At the hybrid DFT (HSE06) level, B on Mg's site next to a vacancy of O in MgO in Fm-3m (charge +2, spin 1/2, about Cs symmetry, nucleus: Mg with 5 O at 2.03 to 2.10 Å, with the most spin) (remark: the isotropic part lacks core polarization) shows a principal ²⁵Mg hyperfine value (smallest in size) of -16.4 MHz, a principal ²⁵Mg hyperfine value (middle in size) of -16.4 MHz and a principal ²⁵Mg hyperfine value (largest in size) of -22.1 MHz.

According to hybrid DFT (HSE06), the magnesium-tantalum pair (MgHf–TaHf) in HfO2 in Pca2_1, no. 29 (charge -2, spin 1/2, about C1 symmetry, nucleus: Mg with 6 O at 2.12 to 2.30 Å, part of the defect, 3.65 Å from the atom with the most spin) (remark: the electron may be partly the host's own; the isotropic part lacks core polarization) has a principal ²⁵Mg hyperfine value (smallest in size) of -0.13 MHz, a principal ²⁵Mg hyperfine value (middle in size) of -0.15 MHz and a principal ²⁵Mg hyperfine value (largest in size) of -0.40 MHz.

According to hybrid DFT (HSE06), the magnesium-magnesium pair (MgAl–MgAl) in theta-Al2O3 (charge +1, spin 3/2, on the Al site with 4 O at a mean 1.77 Å and the Al site with 6 O at a mean 1.93 Å, about C1 symmetry, nucleus: Mg with 4 O at 1.85 to 1.93 Å, part of the defect, 1.91 Å from the atom with the most spin) (remark: the isotropic part lacks core polarization) has a principal ²⁵Mg hyperfine value (smallest in size) of 2.97 MHz, a principal ²⁵Mg hyperfine value (middle in size) of 3.14 MHz and a principal ²⁵Mg hyperfine value (largest in size) of 3.22 MHz.

At the hybrid DFT (HSE06) level, the magnesium-titanium pair (MgSi–TiSi) in 4H-SiC (4H polytype, charge 0, spin 1, on the quasi-cubic site of Si and the quasi-cubic site of Si, about C1 symmetry, nucleus: Mg with 4 C at 2.04 to 2.14 Å, part of the defect, 2.14 Å from the atom with the most spin) (remark: the ground state is unsure; the isotropic part lacks core polarization) shows a principal ²⁵Mg hyperfine value (smallest in size) of 6.71 MHz, a principal ²⁵Mg hyperfine value (middle in size) of 6.94 MHz and a principal ²⁵Mg hyperfine value (largest in size) of 12.4 MHz.

According to hybrid DFT (HSE06), Mg on Al's site next to Zn on Al's site in wurtzite AlN in P63mc (charge 0, spin 1, about Cs symmetry, nucleus: Mg with 4 N at 2.00 to 2.06 Å, part of the defect, 2.06 Å from the atom with the most spin) (remark: the isotropic part lacks core polarization) has a principal ²⁵Mg hyperfine value (smallest in size) of 1.38 MHz, a principal ²⁵Mg hyperfine value (middle in size) of 2.90 MHz and a principal ²⁵Mg hyperfine value (largest in size) of 2.97 MHz.

According to hybrid DFT (HSE06), Mg on Hf's site next to W on Hf's site in HfZrO4 in Pc (polar orthorhombic phase, Hf and Zr in alternate (001) planes, charge +1, spin 1/2, about C1 symmetry, nucleus: Mg with 6 O at 2.03 to 2.38 Å, part of the defect, 2.1 Å from the atom with the most spin) (remark: the isotropic part lacks core polarization) has a principal ²⁵Mg hyperfine value (smallest in size) of 2.37 MHz, a principal ²⁵Mg hyperfine value (middle in size) of 3.11 MHz and a principal ²⁵Mg hyperfine value (largest in size) of 3.15 MHz.

At the hybrid DFT (HSE06) level, the magnesium-sulfur pair (MgC–SC) in diamond (C) (charge +1, spin 1/2, about C3v symmetry, nucleus: Mg with 9 C at 1.82 to 2.24 Å and 1 S at 2.16 Å, part of the defect, 1.82 Å from the atom with the most spin) (remark: the isotropic part lacks core polarization) shows a principal ²⁵Mg hyperfine value (smallest in size) of -77.2 MHz, a principal ²⁵Mg hyperfine value (middle in size) of -77.2 MHz and a principal ²⁵Mg hyperfine value (largest in size) of -77.8 MHz.